DFT results

TlKTeCl6 (#163) was studied in r²SCAN+rVV10, where its first-neighbor distance r(Te–Cl) equals 2.56 Å, its first-neighbor distance r(K–Cl) equals 3.11 Å and its first-neighbor distance r(Tl–Cl) equals 3.15 Å.
Sn3Rh4Ca2Ge (#115) was studied in hybrid DFT (HSE06), where its theoretical energy gap equals 0.00 eV.
hafnium diarsenide (HfAs2) (#62) was studied in DFT (r2SCAN), where its ρλ product along the least favorable axis equals 174 ×10⁻¹⁶ Ω m².
Within r²SCAN+rVV10, In2Ta3Cl9 (C2/m) is found to have an electron band mass of 4.10 m_e.
Ga3Ca3Ge3O14 (#150) was studied in DFT (r2SCAN), where its compression modulus equals 112 GPa.
La2IrSn2 (C2/m) was studied in DFT (r2SCAN), where its Re εr at 633 nm wavelength equals 4.7 and its ε2 at 633 nm equals 14.
Within r²SCAN+SOC, AlRuCrV (#216) is found to have a spin magnetization μ₀M of 0.43 T.
Pu4YO10 (#87) was studied in r²SCAN+U, where its mean Y Bader volume equals 11.9 Å^3, its mean Pu Bader volume equals 14.9 Å^3 and its mean O Bader volume equals 12.2 Å^3.